formula & case & functional & remark & E_seg,FS (substitutional site in bulk TiSi₂, solute on the TiSi₂ fracture surface, negative if favourable) [eV] \\
\hline
substitutional Cl_Ti at the coincidence-site interface of C54-structure TiSi₂(001) with TiN(111) terminated by N & 1 solute per 1.38 nm², 7:19 surface-cell coincidence, twist 4.2°, TiN strain -3.1% and -3.6%, axes set so that a < b < c & r2SCAN & not checked against measurements; an idealized interface, with no sites tried inside the TiN; the fracture surfaces are metastable; a lower, rearranged form isn't counted; may depend strongly on the coverage; the host has moments that may be an artifact; the conductor would break within itself first & -7.28 \\